clean α-Al2O3(0001) surface, surface Al atom (bonded to 3 O, and to C of the adsorbate; 0.6 Å above the adsorbate-free surface's top heavy atom; one of 2 alike) beside reacted AlMe3 (split into CH3Al (on O) and 2 × CH3 (on Al)), adsorbed at an areal density of 0.73/nm² by PBEsol ΔSCF on r²SCAN+rVV10 geometries (remark: its lab check passed, but had no case like this; other products may be lower) -> Al 2p3/2 CLS relative to the substrate component -0.96 eV